m-zirconium dioxide, Be replacing Zr, charge -1, spin 1/2, about C1 symmetry, nucleus: Zr with 7 O at 2.04 to 2.27 Å, 2.27 Å from the atom with the most spin
functional: DD-PBE0 on HSE06 geometries
remark: this charge is never the stable one
⁹¹Zr quadrupole coupling constant C_Q: -25.2 MHz
∫(ρ↑ − ρ↓) dV over the atom's Voronoi cell: -0.005 electrons